SnBa₂GeF₁₂ [C2/m, #12] by GGA-PBEsol → heat of formation -3.1 eV per atom
Pd₆FeMn [P4/mmm, #123] by GGA-PBE → heat of formation -0.2 eV per atom
Zn₂Pb₃S₃Se₂ [Cm, #8] by PET-OMat-S (machine-learned potential) → heat of formation -0.6 eV per atom
VHfO₄ [P2₁, #4] by GGA-PBE → heat of formation -2.9 eV per atom
barium carbonate [R32, #155] by PBE+D4 (remark: doubtful: it includes the strain energy of another functional's geometry) → heat of formation -2.3 eV per atom; vs measured: BaCO3 (Pnma): formation enthalpy = -1218.8 kJ/mol, or -2.5264 eV/atom (298 K)
NaHSeO4 [P21/c] by r²SCAN → heat of formation -1.2 eV per atom; vs measured: NaHSeO4 (phase not stated): formation enthalpy = -821.4 kJ/mol (298 K)
MnFeNi6 [P4/mmm] by SevenNet-0 (machine-learned potential) → heat of formation 0.0 eV per atom
AlVO4 [Cmmm] by AM05 (remark: doubtful: it includes the strain energy of another functional's geometry) → heat of formation -2.7 eV per atom